When Mn3Co8Si5 (Pm-3m) is calculated with r2SCAN meta-GGA, the CIELAB a* is 4, the CIELAB b* (+ yellow, − blue) is -4 and the chroma C* is 6.
When Sr2BiPtO6 (C2/m) is calculated with r2SCAN shifted to the HSE06 gap, the direct absorption coefficient at 589 nm is 11 per μm.
When In0.125Al0.1875Ga0.6875N/GaN on GaN(10−10) is calculated with HSE06+SOC (remark: this method failed a lab check: barrier for holes), the valence band offset (In0.125Al0.1875Ga0.6875N relative to GaN) is -0.028 eV.
When the 197Au Mössbauer spectrum of SrAu2Br8 (I422) is calculated with r2SCAN+rVV10, the Au quadrupole splitting is -0.10 mm/s, the EFG V_zz (Au) is -0.95 ×10²¹ V/m² and the η_Q(Au) is 0.07.
When BaBiF6 (P42/mcm) is calculated with r2SCAN meta-GGA, the E_hull is 104 meV/atom, the cohesive energy (E_coh) is 4.14 eV per atom and the formation energy E_f calculated with spin–orbit coupling (SOC) is -2.869 eV per atom.
When AgTcO4Br (C2/m) is calculated with r2SCAN shifted to the HSE06 gap, the direct absorption coefficient at 589 nm is 60 per μm.
We ran HSE06 hybrid DFT on Sr3Ce2PaN6 (C2/m) and found that its calculated bandgap is 0.48 eV.
We ran PBE0 on a Ba-for-Hf substitution adjacent to a C-for-O substitution in monoclinic HfO2 (P21/c) (remark: the host may rearrange around Ba_Hf–C_O(+4); Ba_Hf–C_O(+4) may not be converged; the host may rearrange around C_O(+6); C_O(+6) may not be converged) and found that its binding energy E_b (Ba_Hf′′ + C_O^{••••••} ⇌ (Ba_Hf-C_O)^{••••}, energy cost of separating the pair) is 4.25 eV.